r2SCAN run on Ag2BaF8Ga [No. 2] finished: elastic stiffness C11 = 74.1 GPa, elastic stiffness C12 = 37.0 GPa, elastic stiffness C13 = 44.4 GPa, elastic stiffness C22 = 67.2 GPa, elastic stiffness C23 = 24.4 GPa, elastic stiffness C33 = 93.8 GPa
r2SCAN run on Ga2GeN4Zn [No. 121] finished: elastic stiffness C11 = 278 GPa, elastic stiffness C12 = 146 GPa, elastic stiffness C13 = 152 GPa, elastic stiffness C33 = 275 GPa, elastic stiffness C44 = 156 GPa, elastic stiffness C66 = 151 GPa
r2SCAN+rVV10 run on Ba8S4Se3 [No. 12] finished: elastic stiffness C44 = 15.0 GPa, elastic stiffness C55 = 15.1 GPa, elastic stiffness C66 = 15.1 GPa, elastic stiffness C15 = -0.1 GPa, elastic stiffness C25 = 0.3 GPa, elastic stiffness C35 = 0.1 GPa
r2SCAN run on MoCrMn4 [F-43m] finished: elastic stiffness C11 = 187 GPa, elastic stiffness C12 = 40.6 GPa, elastic stiffness C44 = 84.1 GPa
r2SCAN+U run on B2GeNiO6 [No. 148] finished: elastic stiffness C15 = 0.6 GPa
r2SCAN+rVV10 run on AsAu2Te [No. 8] finished: elastic stiffness C44 = 40.3 GPa, elastic stiffness C55 = 24.9 GPa, elastic stiffness C66 = 7.8 GPa, elastic stiffness C15 = -1.5 GPa, elastic stiffness C25 = 25.3 GPa, elastic stiffness C35 = 5.0 GPa
r2SCAN run on BiRuS [P21/c] finished: elastic stiffness C44 = 73.1 GPa, elastic stiffness C55 = 72.9 GPa, elastic stiffness C66 = 90.6 GPa, elastic stiffness C15 = 9.6 GPa, elastic stiffness C25 = -18.2 GPa, elastic stiffness C35 = -6.1 GPa
r2SCAN+U run on MgMn4O22Si8 [No. 1] finished: elastic stiffness C24 = -1.0 GPa, elastic stiffness C25 = 1.1 GPa, elastic stiffness C26 = 9.6 GPa, elastic stiffness C34 = -16.4 GPa, elastic stiffness C35 = 2.6 GPa, elastic stiffness C36 = 4.7 GPa
r2SCAN run on Cu5Mg [No. 189] finished: elastic stiffness C11 = 159 GPa, elastic stiffness C12 = 84.5 GPa, elastic stiffness C13 = 80.8 GPa, elastic stiffness C33 = 239 GPa, elastic stiffness C44 = 38.6 GPa
r2SCAN run on Hf2PPt [No. 11] finished: elastic stiffness C11 = 314 GPa, elastic stiffness C12 = 145 GPa, elastic stiffness C13 = 115 GPa, elastic stiffness C22 = 261 GPa, elastic stiffness C23 = 144 GPa, elastic stiffness C33 = 248 GPa
r2SCAN run on CrIr6Ru [No. 123] finished: elastic stiffness C11 = 671 GPa, elastic stiffness C12 = 126 GPa, elastic stiffness C13 = 216 GPa, elastic stiffness C33 = 567 GPa, elastic stiffness C44 = 271 GPa, elastic stiffness C66 = 175 GPa
r2SCAN+rVV10 run on C5H7CdCl2N3O3 [No. 2] finished: elastic stiffness C11 = 24.0 GPa, elastic stiffness C12 = 13.2 GPa, elastic stiffness C13 = 15.7 GPa, elastic stiffness C22 = 33.5 GPa, elastic stiffness C23 = 17.3 GPa, elastic stiffness C33 = 49.4 GPa